Computed values

| crystal | system | method | remark | result |
|---|---|---|---|---|
| indium gallium oxide (amorphous, 1 In per 5 Ga) | O atom (bonded to 1 In and 3 Ga; 2.31 Å from the defect) at an O vacancy (charge +2; the missing O was bonded to 1 In and 2 Ga; nearest metals Ga at 2.1 Å, Ga at 2.3 Å, In at 2.4 Å, Ga at 3.1 Å and Ga at 3.2 Å) | r2SCAN | such values missed their lab check; a learned potential made the glass; includes a lasting rearrangement of the glass | oxygen-17 quadrupolar coupling C_Q 4.49 MHz; EFG asymmetry parameter η 0.61 |
| amorphous In-Ga-Zn oxide (In:Ga:Zn = 1:4:1) | O atom (bonded to 1 In and 2 Ga at 1.83 to 2.12 Å), defect-free, quenched sample 3 | r2SCAN with semicore states | such values missed their lab check; a learned potential made the glass | oxygen-17 quadrupolar coupling C_Q 5.72 MHz |
| indium zinc oxide (amorphous, 2 In per 1 Zn) | O atom (bonded to 1 In and 3 Zn; 3.65 Å from the defect) at two interstitial H from a split H2 (charge 0; as one H on metal and a hydroxyl; the metals nearest to either H are Zn at 1.8 Å, In at 2.0 Å, Zn at 2.5 Å, In at 2.6 Å and In at 2.6 Å) | HSE06 on r2SCAN geometries | such values missed their lab check; a learned potential made the glass | oxygen-17 quadrupolar coupling C_Q 2.16 MHz |
| amorphous oxide with a metal composition of In:Ga:Zn = 2:3:1 | O atom (bonded to 1 In and 2 Ga; 3.28 Å from the defect) at interstitial H (charge -1; as H on metal; nearest metals In at 1.8 Å, Ga at 1.9 Å, In at 2.5 Å, Zn at 2.6 Å and In at 3.2 Å) | HSE06 on r2SCAN geometries | such values missed their lab check; a learned potential made the glass; usually not the lowest form at this charge | oxygen-17 quadrupolar coupling C_Q 5.04 MHz |